Calculated properties

r2SCAN+D3(BJ) gives C5H9NO6S [P-1] (remark: doubtful) an electron effective mass of 4.33 electron masses.

vdW-DF-C09 gives BaTa2O6 [C2/m] an electron effective mass of 1.04 electron masses.

rev-vdW-DF2 gives LuInS3 [Cmc21] an electron effective mass of 0.32 electron masses.

rSCAN predicts that CsCdCoH6 [P312] (12 GPa) has an electron effective mass of 1.06 electron masses.